{"compound": "1L MoS₂ with 2.9 Cl_S substitutions per nm²", "system": "recoil ejection of MoCl2 from the surface, one trajectory at a recoil energy of 13.12 eV, collective outward-normal kick to MoCl₂ including bridging ligands, 4 Mo-S and 4 Cl-Mo surface bonds, Mo 1.90 Å below the highest atom, 1.40 nm² cell, 0 K", "method": "r²SCAN molecular dynamics", "out-of-plane translational kinetic energy of the MoCl₂ group at time 159.54 fs [eV]": 1.51, "out-of-plane translational kinetic energy of the MoCl₂ group at time 199.58 fs [eV]": 1.16, "out-of-plane translational kinetic energy of the MoCl₂ group at time 242.05 fs [eV]": 0.89, "out-of-plane translational kinetic energy of the MoCl₂ group at time 297.26 fs [eV]": 0.74}